Calculated properties

At the r²SCAN level, the (100) TaNb6Ga surface (Pm-3) (remark: on the Nb2Ga side of (100), with the saddle 0.63 eV below the gas) shows a ΔE‡_diss from H2O(g) (r²SCAN) of 0.00 eV.
According to r2SCAN+rVV10, Na3AsS4 (sodium thioarsenate) (I-43m) (no spin) has a calculated bandgap energy of 1.87 eV.